DFT results

- Nb₈Ba₃HO₁₃ [Cmmm, no. 65], compare: mixture: RPBE against the same mixture relaxed again E_RPBE(compound) − E_RPBE(competing-phase mixture) 29 meV/atom